Ag3PtMg2O6 [#12] by DFT (PBEsol) -> density of states within about 0.4 eV of the Fermi energy 0.467 states/eV per atom, isotropic shear modulus μ (Hill approximation) 39.38 GPa, Young's modulus (Voigt–Reuss–Hill average) 107.0 GPa, polycrystalline Poisson's ratio ν (Hill average) 0.359, longitudinal sound speed in the polycrystalline material 4.913 km s⁻¹, speed of sound (shear waves, polycrystal) 2.305 km s⁻¹
Ni5AgTe8 [#119] by HSEsol -> density of states within about 0.4 eV of the Fermi energy 0.499 states/eV per atom
HfTe [P4/nmm] by optB88-vdW -> density of states within about 0.4 eV of the Fermi energy 0.677 states/eV per atom
A15 Cr3Ge, silver replacing chromium (AgCr), 1 out of 24 by DFT (PBEsol) -> density of states within about 0.4 eV of the Fermi energy 0.824 states/eV per atom